Computed values

amorphous-phase InGaZnO4, O atom (bonded to 2 Ga and 1 Zn at 1.85 to 1.94 Å), no defects, quench #5 by r2SCAN with semicore states (remark: such values missed their lab check; a learned potential made the glass) -> ¹⁷O quadrupole coupling constant (C_Q) 5.22 MHz